reaction Mo(CH2CHCH2)Cp(CO)2* → Mo(cyclo[CCHCHCHCH])(CH2CHCH2)(CO)2* + H* on Mo(321) precovered with 10.8 O per nm², periodic surface cell of 1.67 square nanometres by optB88-vdW//rev-vdW-DF2 (remark: the same calculation in rev-vdW-DF2 missed its lab check on clean surfaces' barriers; an adsorbed state may be short-lived; it may split as it lands; the barrier may be far too high, as the path may not begin at the reactant's lowest pose) → activation barrier from the adsorbed reactant 1.11 eV
the reaction cyclo[CCHCHCHCH]* → cyclo[CCCHCHCH]* + H* on Ir(100) by RPBE//rev-vdW-DF2 → activation barrier from the adsorbed reactant 0.54 eV
reaction Rh(EtCp)(cod)* → Rh(EtCp)* + cod* on Rh(211) precovered with 11.2 H per nm², 1.78 nm² cell, cod: 1,5-cyclooctadiene by optB88-vdW//rev-vdW-DF2 (remark: the same calculation in rev-vdW-DF2 missed its lab check on clean surfaces' barriers; an adsorbate's ring lies on the surface, and has nearly left its metal; the barrier may be too high, as the path starts above the reactants' lowest state; a lower path, on which other bonds change too, may exist; DFT didn't follow the whole path) → activation barrier from the adsorbed reactant 1.62 eV
the reaction Ru(cymene)(chd)* → Ru(cyclo[CH2CHCHCHCHCH])(cymene)* + H* on Ru(0001) precovered with 5.0 O per nm², 1.59 nm² cell, chd: 1,3-cyclohexadiene, cymene: p-cymene by optB88-vdW//rev-vdW-DF2 (remark: the same calculation in rev-vdW-DF2 missed its lab check on clean surfaces' barriers) → activation barrier from the adsorbed reactant 1.00 eV, energy of the transition state less that on the clean surface, both relative to the gas 0.32 eV
dissociation of adsorbed HfH(NH2)Cl into adsorbed HfH(NH2) and Cl on the Hf/N-terminated HfN(100) surface by rev-vdW-DF2 (remark: this method missed its lab check) → activation barrier from the adsorbed reactant 0.75 eV
transfer of the Cp ring from adsorbed Al(N(CH3)2)2(Cp) to the Al-terminated NiAl(100) surface, leaving Al(N(CH3)2)2* by RPBE//rev-vdW-DF2 (remark: an adsorbate's ring lies on the surface, and has nearly left its metal) → activation barrier from the adsorbed reactant 0.69 eV